First-principles data

Q: What does HSE06 on r2SCAN geometries give for a Zn atom (bonded to 4 O; 2.98 Å from the defect) at an O vacancy holding two H (charge +2; as one H on metal and a hydroxyl; the missing O was bonded to 1 In and 2 Ga; nearest metals Ga at 1.7 Å, In at 2.2 Å, Ga at 2.5 Å, Zn at 3.0 Å and Ga at 3.5 Å) in low-density a-InGaZnO₄ (ρ = 5.53 g/cm³) (remark: such values missed their lab check; a learned potential made the glass)?
A: The quadrupole coupling C_Q of ⁶⁷Zn is -15.2 MHz.